Calculated properties

1. PbZrO3 (Pbam), S on O's site, on the 4f site with 2 Zr neighbours at a mean 2.05 Å: HSE06 hybrid DFT (remark: an unsure finite-size correction; a lower state may be missing; the host's gap is unsure) (0/+6) charge transition level above the VBM 1.11 eV, (0/+6) charge transition level below the CBM 2.81 eV
2. an N vacancy near the interface of Si3N4 on GaN(1-100), 0.5 Å into the GaN from interface 2, at a site bonded to 3 Ga + 1 Si: HSE06 hybrid DFT (remark: one site in one model) total spin magnetization in charge state -1 0.00 μB, minimum cross-vacancy Si-Ga distance, q = -1 2.70 Å
3. rhombohedral YOF (R-3m), C on Y's site: DD-RSH-CAM (remark: the host's gap may be too wide; this method missed its lab check) (−4/−3) charge transition level above the VBM 6.88 eV, (−4/−3) charge transition level below the CBM 1.64 eV
4. amorphous TiSi2O6 network, reaction Si-O + NH3 → Si-NH2 + H-O of one molecule with one Si-O bond, reacted configuration for one typical 1.63 Å bond, starting first shell of attacked Si: 4 O, of departing O: 2 Si, starting angle at O 126°: r²SCAN+rVV10 (remark: a learned potential made the glass; other bonds change too) Bader charge on the attacked Si atom 3.21 e, q_Bader(leaving O) -1.45 e, Bader charge on the N atom of the molecule -1.57 e, net atomic charge of the transferred H from Bader analysis 0.64 e